Within optB88-vdW//rev-vdW-DF2, C2H5 adsorbed on Si/Ti-terminated Ti5Si3(0001) (remark: the same calculation in rev-vdW-DF2 missed its lab check; the program warned about an electronic state) is found to have a formation energy (against CH4(g) and H2(g)) of -0.16 eV. Ti(NH2)(HI)I2 adsorbed on the N/Ti termination of TiN(100) was studied in RPBE//rev-vdW-DF2 (remark: the same calculation in rev-vdW-DF2 missed its lab check; a bond is so stretched that an adsorbate may be little more than its pieces; some starts fell apart, so it may be short-lived), where its formation energy (against Ti(s), HI(g), NH3(g) and H2(g)) equals -3.64 eV. BH on Ru(10-11) was studied in RPBE//rev-vdW-DF2 (remark: the same calculation in rev-vdW-DF2 missed its lab check), where its formation energy (against BH3(g) and H2(g)) equals -2.09 eV. atomic O adsorbate on the NiSi2(111) surface with Si termination was studied in r²SCAN+rVV10//rev-vdW-DF2 (remark: the same calculation in rev-vdW-DF2 missed its lab check), where its formation energy (against H2O(g) and H2(g)) equals -0.01 eV. Within r²SCAN+rVV10//rev-vdW-DF2, RuH adsorbed on Al-terminated RuAl(100) (remark: the same calculation in rev-vdW-DF2 missed its lab check) is found to have a formation energy (against Ru(s) and H2(g)) of 1.24 eV. IrCl on the (111) surface of iridium precovered with 7.8 CO species per nm² (1.03 nm² cell) was studied in rev-vdW-DF2 (remark: this method missed its lab check on clean surfaces; the layer rearranges into a higher form than its reference, and a lower one may exist), where its formation energy (against Ir(s), HCl(g) and H2(g)) equals 0.69 eV and its change in adsorption energy from the clean surface (positive if weaker) equals 0.67 eV. SiCl2I* on tetragonal MoSi2(110) (Mo/Si termination) was studied in r²SCAN+rVV10//rev-vdW-DF2 (remark: the same calculation in rev-vdW-DF2 missed its lab check), where its formation energy (against HCl(g), SiH4(g), HI(g) and H2(g)) equals -4.43 eV. Within RPBE//rev-vdW-DF2, adsorbed MoCl on Mo(110) with preadsorbed Cl at 7.1 atoms/nm² (1.12 nm² cell) (remark: the same calculation in rev-vdW-DF2 missed its lab check on clean surfaces) is found to have a formation energy (against Mo(s), HCl(g) and H2(g)) of 0.73 eV and a change in adsorption energy from the clean surface (positive if weaker) of 1.17 eV. V_O in a-InGaZnO4 (cooling rate 3 K/ps) (mean over sites, Fermi level at the conduction band minimum, against ½O2) was studied in HSE06 (relaxed in HSE06) (remark: a learned potential made the glass; not checked against measurements), where its formation energy (charge +2) equals 3.36 eV. the O2 interstitial in amorphous Ga-Zn oxide with a cation ratio of Ga:Zn = 1:5 (at a site beside a void where it rests at charge 0 as a triplet O2 molecule, with O bonded to no metal, and O bonded to Zn at 2.47 Å, Fermi level at the conduction band minimum, against O2 gas) was studied in HSE06 (relaxed in HSE06) (remark: a learned potential made the glass; not checked against measurements, and a related check on crystals missed; without dispersion; one site in one model; includes a lasting rearrangement of the glass), where its formation energy (charge -2) equals -0.88 eV. Within HISS, oxygen vacancy near the a-HfO2/a-InGa3Zn2O8 interface (1.7 Å into the amorphous InGa3Zn2O8 from interface 2, at a site bonded to 2 Ga + 1 In + 1 Zn, Fermi level at the VBM of amorphous InGa3Zn2O8, against O2 molecules) (remark: one site in one model; not converged with the cell's size; not checked against measurements) is found to have a formation energy (charge +1) of 1.08 eV. Within rev-vdW-DF2, Ni(cyclo[CCHCHCHCH])Cp adsorbed on Ni-terminated δ-Ni2Si(100) (axes b < a < c) (remark: this method missed its lab check) is found to have a formation energy (against Ni(s), CH4(g) and H2(g)) of 9.09 eV.